Simulation summary

Within r2SCAN+rVV10, Ca₅Ge₂Te₂ (Cmce, No. 64) is found to have an occupation n_5p per Te atom of 5.3 and an occupied Te 5p band centre relative to the VBM of -2.87 eV. Within r2SCAN, the hafnium vanadium gallium nitride HfV₃Ga₂N₂ (P3m1, No. 156) is found to have a highest spin moment in any atom-centred sphere of 1.02 μB.